Formula & Space group & Case & Theory & Interatomic distance d_Na–O from the defect Na, averaged over 4 adjacent O atoms [Å] \\
\hline
wurtzite ZnO & P63mc & Cu on Zn's site next to Na on Zn's site, charge 0, Cs symmetry & HSE06 at r2SCAN's lattice & 2.190 \\